Within DFT (r2SCAN), BaMg5Tl2 (Immm) is found to have a mean atomic volume of 27.6 Å³/atom.
W15MnB16 (C2) was studied in DFT (r2SCAN), where its formation enthalpy equals -0.37 eV atom⁻¹.
Within hybrid DFT (HSE06), SrLa2WO7 (P21/c) is found to have a mean atomic volume of 14.2 Å³/atom.
The (112) facet of La2ZnO4 (P42/ncm) was studied in DFT (r2SCAN), where its surface energy γ equals 0.98 J/m^2.
Within DFT (r2SCAN), Ag7Al2 (P-3m1) is found to have a ρ_calc of 8.90 g/cm3, an energy relative to the most stable decomposition products of 53 meV per atom, a cohesive energy E_c of 3.04 eV atom⁻¹ and a total density of states (TDOS) at E_F of 0.27 per eV per atom.
AgZnInTe3 (Cm) was studied in G0W0 with spin-orbit coupling, where its calculated energy gap equals 0.96 eV.
Within r2SCAN+U, Cs2Cu3NiF10 (C2/m) is found to have a formation enthalpy of -2.26 eV atom⁻¹.
Within r2SCAN+rVV10, the (100) facet of defect chalcopyrite HgAl2Te4 is found to have an electron affinity χ from a semilocal functional of 4.46 eV and an E_vac − E_VBM (semilocal DFT) of 5.99 eV.
Within the study of doping limits (r2SCAN+rVV10, against HSE06's band edges), MgInGaTe4 (I-4) is found to have an upper limit of the Fermi level under n-type doping, measured down from the CBM of 0.67 eV, a p-type doping limit relative to the valence band maximum of 0.74 eV and a min(n-type doping limit below CBM, p-type doping limit above VBM) of 0.67 eV.
Within r2SCAN+rVV10, the (20-1) facet of Zn2Sn2As3P (C2) (remark: may be polar) is found to have a surface energy γ of 0.99 J/m^2.
Within DFT (r2SCAN), Fe7Ni3 (P4/mmm) is found to have a mean E_vac for a set of vacancies of 1.88 eV.
La4ScN4 (I4/m) was studied in DFT (r2SCAN), where its rigidity modulus equals 52 GPa and its Young's modulus of elasticity equals 129 GPa.
The (110) surface of Ag2BeSnSe4 (I-42m) was studied in r2SCAN+rVV10 (remark: may be polar), where its surface energy γ equals 0.50 J/m^2.
Au2TlBi4 (P42/mnm) was studied in r2SCAN+rVV10, where its mean atomic volume equals 28.6 Å³/atom.
Within DFT (r2SCAN), TiNb2C3 (C2/m) is found to have a bulk modulus B_0 of 296 GPa.
Li2SiOS2 (Cmc21) was studied in DFT (r2SCAN), where its rigidity modulus equals 19 GPa and its Young's modulus of elasticity equals 48 GPa.